polar orthorhombic (Pca21) ZrO2 with N on 3.12% of the anion sites and compensating vacancies on 1.56% of the O sites (clamped to the polar phase's (001) plane at 0% biaxial strain, in its own lowest orientation, Zr32O61N2 cell) was studied in r2SCAN+rVV10 (remark: not checked against measurements), where its shortest lattice parameter of the pseudocubic cell equals 5.064 angstrom, its intermediate axis length of the pseudocubic unit cell equals 5.102 angstrom and its largest pseudocubic lattice parameter equals 5.266 angstrom.